Simulation summary

When Nb(Mo) (site 2 of 2) in molybdenum mononitride in P63/mmc (site fraction 1/16) is calculated with PBEsol, the N(E) within ~0.4 eV of EF is 0.430 states/eV per atom.
We ran MACE-MPA-0 (machine-learned potential) on ordered Al0.75Ga0.25P0.125As0.875 in Cm and found that its formation energy is -0.47 eV/atom.
When vanadium(III) oxybromide in Pmmn is calculated with PBE+D3(BJ), the net spin moment is 0.67 μ_B/atom.
When CaMgHf2P4 in P4/mmm is calculated with r2SCAN (remark: doubtful), the N(E) within ~0.4 eV of EF is 0.234 states/eV per atom.